DFT results

TiO2 (rutile phase, 8-f.u. supercell, 1 Ti replaced with Si), (101) film clamped to the lattice of SnO2, space group P1, the ideal rutile cell's axes by LDA (remark: not checked against measurements; undoped rutile TiO2 comes out much too soft; includes local shifts around the defects) → mean polar displacement of Ti along a 0.027 Å, mean polar displacement of Ti along b 0.008 Å, mean polar displacement of Ti along c 0.001 Å
cubic C1 Ga1 Y3 in Pm-3m, #221, r2SCAN structure by r²SCAN + Boltzmann transport with a constant mean free path (remark: this method missed its lab check; its Fermi surface is small, so slight doping could change this greatly) → ordinary weak-field Hall coefficient at 295 K (negative if electron-like) -187 ×10⁻¹⁰ m³/C
pristine Pt(111), bis(cyclopentadienyl)ruthenium adsorbed, 1.07 nm² cell, gas at 10 Pa by transition-state theory on r²SCAN+rVV10 (remark: crowded by its periodic images; its electronic state is in doubt; the adsorbed molecule has a nearly broken bond) → log10 of the equilibrium fractional coverage by the intact molecule, ignoring reactions (250 °C) 0.0
Ag at the coincidence interface between Cu(111) and bcc Ta(110), one solute atom per 0.78 nm², matched at 14:10 surface cells, rotated by 10.2°, Ta strained by 3.1% and -2.7% by PBEsol (remark: the same calculation in r2SCAN missed its lab check; an idealized interface, with no sites tried inside the Ta; the conductor would break within itself first) → Rice-Wang change in the work of separation per solute atom (negative if embrittling) (solute on the Cu fracture surface) -0.37 eV
pristine Ru(0001), tetrakis(ethylmethylamido)hafnium adsorbed on a full inhibitor layer of aniline (bound by aniline → C6H6N* + ½ H2; 1.9 per nm²), less one molecule per cell,, 1.57 nm² cell by r²SCAN+rVV10 (remark: not checked against measurements) → molecular adsorption energy (negative if bound) -3.12 eV
wurtzite-type AlN with lithium substituted on 4.17% and silicon on 8.33% of the cation sites, stress-free, one quasi-random Al42Si4Li2N48 cell by r2SCAN → longitudinal sound speed along c at open circuit 11.10 km/s
Co(cyclo[CCHCHCHCH])* dissociation on Al/Co-terminated CoAl(110) (yielding Co* + cyclo[CCHCHCHCH]*) by r²SCAN+rVV10//rev-vdW-DF2 (remark: this method puts whole depositions too far uphill; the energy of spin polarization is rev-vdW-DF2's; the program warned about an electronic state; the slab's lower magnetic state isn't used) → reaction energy (each species adsorbed separately) 0.98 eV
amorphous InGaZnO4, H atom (neighbours Ga at 1.56 Å (which has 4 O); nearest O at 2.82 and 2.83 Å) at an O vacancy holding one H (charge 0; as H on metal; the missing O was bonded to 2 Ga and 1 Zn; nearest metals Ga at 1.9 Å, Zn at 2.5 Å, Ga at 2.9 Å, Ga at 3.0 Å and In at 3.6 Å) by LAK on r²SCAN geometries (remark: a learned potential made the glass; this form is never the stable one in HSE06) → net s spin on the atom (in its PAW sphere) 0.001 electrons
SiO2 on strained Si0.75Ge0.25(110) lattice-matched in plane to Si, Si atom (bonded to 4 O at 1.57 to 1.74 Å; 2.4 Å from the defect's centre; 2.2 Å into the amorphous SiO2 from the interface) at interstitial H (charge +1; 3.0 Å into the amorphous SiO2 from the interface) in a stack by HSE06 ΔSCF (remark: atoms' shifts narrowly missed their lab check; one small model of the interface; the frozen core made Si's shifts 12% too large in test molecules) → core-level Si 2p binding-energy shift (relative to the same atom without the defect) 1.52 eV
wurtzite Ga0.75Sc0.25N containing 4.17 at.% lanthanum relative to total cations, stress-free, one quasi-random Ga34Sc12La2N48 cell by r2SCAN (remark: not checked against measurements) → static permittivity perpendicular to c (at fixed strain) 11.27, static permittivity along c (at fixed strain) 13.83
amorphous 1:3:6 indium-gallium-zinc oxide, O atom (bonded to 1 Ga and 3 Zn; 3.30 Å from the defect) at an O vacancy holding two H (charge 0; as two H on metals; the missing O was bonded to 1 Ga and 3 Zn; nearest metals Ga at 1.9 Å, Zn at 2.0 Å, Zn at 2.0 Å, Zn at 2.3 Å and Ga at 3.4 Å) by HSE06 on r²SCAN geometries (remark: such values missed their lab check; a learned potential made the glass) → quadrupole coupling C_Q of ¹⁷O -3.65 MHz
Ta(CH3)/ε-TaN(10-11) (N-terminated surface) by RPBE//rev-vdW-DF2 (remark: the same calculation in rev-vdW-DF2 missed its lab check) → formation energy (against Ta(s), CH4(g) and H2(g)) 1.15 eV
diamond cubic Si in Fd-3m, interstitial Ti, in the lowest form on its migration path by HSE06 (remark: the same calculation in r2SCAN missed its lab check) → lowest principal value of the elastic dipole (positive if it expands the crystal) (charge 0) 3.2 eV, middle principal value of the elastic dipole (positive if it expands the crystal) (charge 0) 3.5 eV, highest principal value of the elastic dipole (positive if it expands the crystal) (charge 0) 3.5 eV
pristine Mo(110), MoO2Cl2 adsorbed on a full inhibitor layer of hexanethiol (bound by HexSH → C6H13* + S* + ½ H2; 2.6 per nm²), less one molecule per cell,, 1.54 nm² cell, gas at 10 Pa by transition-state theory on rev-vdW-DF2//r²SCAN+rVV10 (remark: not checked against measurements; the inhibitors move aside, over an unknown barrier; with estimated vibrations) → log10 of the equilibrium fractional coverage by the intact molecule, ignoring reactions (400 °C) 0.0
F on O's site in amorphous In-Ga oxide (In:Ga = 3:1), at an O site originally bonded to In at 2.14 Å, In at 2.19 Å, In at 2.28 Å, Fermi level at the conduction band minimum, against ½F2 and ½O2 by HSE06 (remark: a learned potential made the glass; not checked against measurements; one site in one model; in a larger cell the conduction band may take its electrons) → formation energy (charge -1) 1.76 eV
gas-phase dissociative ionization e⁻ + IrMeF3 → IrMeF2 + F⁺ + 2 e⁻ by CCSD(T)//ωB97X-D3(BJ) (remark: not checked against measurements; a ground state's spin is unsure) → thermochemical threshold energy at 0 K 19.97 eV
elementary step Nb(CH3)3Cl2* + * → Nb(CH3)2Cl2* + CH3* on Si-terminated NbSi2(10-12) by harmonic transition-state theory on rev-vdW-DF2 (remark: this method missed its lab check on barriers) → log10 of the forward rate constant in s⁻¹ (200 °C) 11.4, log10 of the forward rate constant in s⁻¹ (300 °C) 11.7, log10 of the forward rate constant in s⁻¹ (400 °C) 11.9, log10 of the reaction probability per collision from the gas (300 °C) 0.0
a 5-atom Sn cluster on bare MgO(100), unreacted with the surface by r²SCAN+rVV10 (remark: this method missed its lab check; the flat form isn't level) → energy of the heaped or upright form less the flat-lying form -0.18 eV
amorphous SiO2 with a surface OH density of 4.1 nm⁻², band of the antisymmetric Si-O stretch of O bonded to two Si (one mode per cell) at the reacting site after the step O-H* + Si(nPr)Cl3 → O-Si(nPr)Cl2* + HCl, 1.5 nm² cell by r²SCAN+rVV10 (remark: such values missed their lab check in r2SCAN+rVV10; one small patch, and a learned potential made the glass; the product may have lower forms) → harmonic wavenumber 1149 cm-1, harmonic wavenumber with D in place of H 1153 cm-1
bare W(110), reaction [C5H13O2Si]* + Mo(CO)6 → [C5H13O2Si]Mo(CO)5* + CO at a full inhibitor layer of trimethoxy(propyl)silane (bound by Si(nPr)(OMe)3 → SiC5H13O2* + CH2O* + ½ H2; 2.0 per nm²), 1.48 nm² cell by r²SCAN+rVV10 (remark: not checked against measurements; the separated products may be too high) → reaction energy (from the separated reactants to the separated products) 1.23 eV
H2 interstitial in amorphous Ga-Zn oxide with a cation ratio of Ga:Zn = 2:1, Fermi level at the conduction band minimum, against H2 gas by HSE06 (remark: a learned potential made the glass; not checked against measurements) → standard deviation over sites beside voids of the formation energy (charge 0, where H2 stays whole) 0.10 eV
wurtzite AlN with Sr on 4.17% of the cation sites and Ge on 4.17% of the cation sites, stress-free, one quasi-random Al44Sr2Ge2N48 cell by PBEsol → static permittivity perpendicular to c (at fixed strain) 8.76, static permittivity along c (at fixed strain) 10.88
a-Al2O3 (7.2 OH/nm²), reaction O-H* + Mo(NtBu)2(NMe2)2 → O-Mo(NtBu)2(NMe2)* + HNMe2 (Mo(NtBu)2(NMe2)2 = bis(tert-butylimido)bis(dimethylamido)molybdenum) at a full inhibitor layer of acetylacetone (enol) (bound by Hacac + OH* → C5H7O2* + H2O; 3.6 per nm²), 1.11 nm² cell, gas at 10 Pa by transition-state theory on optB88-vdW//r²SCAN+rVV10 (remark: not checked against measurements; a surface atom is drawn up, over an unknown barrier; an unconfirmed saddle; crowded by its periodic images; one patch of a glass that a learned potential made; the slab has a lower form; with estimated vibrations) → log10 of the net rate per site in s⁻¹, ignoring competing reactions (150 °C) -9.9, log10 of the net rate per site in s⁻¹, ignoring competing reactions (250 °C) -9.2, log10 of the net rate per site in s⁻¹, ignoring competing reactions (350 °C) -8.6
isolated neutral Sr–Cd atom pair, lowest electronic state found, relative to the separate atoms by scalar-relativistic r²SCAN (remark: not checked against measurements) → interaction energy (0.7 Å apart) 918.6 eV, interaction energy (0.8 Å apart) 556.0 eV, interaction energy (0.9 Å apart) 338.7 eV, interaction energy (1 Å apart) 212.7 eV, interaction energy (1.1 Å apart) 138.1 eV, interaction energy (1.2 Å apart) 92.08 eV
Co(0001) with adsorbed NbCl5 and no other surface species or termination layer, coverage 1.19 per nm², intact by vdW-DF2 (remark: the same calculation in r2SCAN+rVV10 missed its lab check) → adsorption energy (negative if bound) -1.65 eV
isolated neutral Be–O atom pair, lowest electronic state found, positive if the O end is positive by scalar-relativistic r²SCAN → dipole moment (0.6 Å apart) 2.14 D, dipole moment (0.7 Å apart) -0.08 D, dipole moment (0.8 Å apart) -3.30 D, dipole moment (0.9 Å apart) -5.16 D, dipole moment (1 Å apart) -5.69 D, dipole moment (1.1 Å apart) -5.96 D
a free-standing (001) film of 8 cation layers cut from polar orthorhombic (Pca21) ZrO2, polar axis c, with 2 × (O replaced by 2 F) on each face per 27 Å² cell, faces named by its polarization as cut by r²SCAN+rVV10 (remark: not checked against measurements; the film left that phase as it relaxed, and what it became depends on the search) → excess stress per face along the cell's 5.06 Å edge (positive if tensile) -7.26 N/m, excess stress per face perpendicular to the cell's 5.06 Å edge (positive if tensile) -7.80 N/m, magnitude of the shear excess stress per face along the cell's 5.06 Å edge 0.03 N/m
TiI4 adsorbed on bare CoSi2(111), ending in a Si-Co-Si trilayer, coverage 0.91 per nm², intact by r²SCAN+rVV10 (remark: partly dissociated, with a bond stretched by over 18%; at best metastable, as a reacted form is lower in r2SCAN+rVV10) → net Bader charge on the adsorbate -0.01 e, work function change on adsorption -0.47 eV
cubic Ru1 Si1 in Pm-3m, #221, unsupported (100) film with a thickness of 0.73 nm, made, 5 atomic layers, both faces Si-terminated, 300 K, current along [011] by PBEsol on rescaled r²SCAN geometries (remark: not checked against measurements) → ballistic conductance per width 8.24 G₀/nm, ballistic conductance per cross-sectional area 0.877 ×10¹⁵ S/m², ratio to the bulk's ballistic conductance per area 1.94, ratio to the bulk's conductivity (at the same constant relaxation time) 0.820, share of the ballistic conductance in the majority spin channel 47 %
cubic Al1 Ni1 in Pm-3m, #221, under a constant hydrostatic pressure of 8 GPa, in tension along [100], other stresses relaxed, stress and strain counted from the hydrostatic state by r2SCAN (remark: past the first instability in r2SCAN) → volume change (at 40% tensile strain) 11.0 %, volume change (at 42.5% tensile strain) 12.5 %, volume change (at 45% tensile strain) 14.0 %, volume change (at 47.5% tensile strain) 15.5 %, volume change (at 50% tensile strain) 17.0 %, volume change (at 52.5% tensile strain) 18.6 %
wurtzite AlN in P63mc, interstitial C, in its lowest form at each charge by r2SCAN (remark: not checked against measurements) → relaxation volume (charge +1, Fermi level at the valence band top) 13.4 Å³, relaxation volume (charge +1, Fermi level at the conduction band bottom) 20.2 Å³, slope of the formation energy with tensile biaxial strain in the (001) plane (charge +1, Fermi level at the valence band top) -157 meV/%, slope of the formation energy with tensile strain under uniaxial stress along [100] (charge +1, Fermi level at the valence band top, minimum over orientations) -70 meV/%, slope of the formation energy with tensile strain under uniaxial stress along [100] (charge +1, Fermi level at the valence band top, maximum over orientations) -29 meV/%
gas-phase reaction Al(N(CH3)2)2(dmap) → Al(N(CH3)2)(dmap) + N(CH3)2, dmap: 1-dimethylamino-2-propoxide by a collision-limit estimate on CCSD(T)//PBE0-D3(BJ) with Lindemann falloff (remark: not checked against measurements) → log10 of an upper bound on the rate constant in s⁻¹ (300 °C, in 100 Pa of N2) -16.0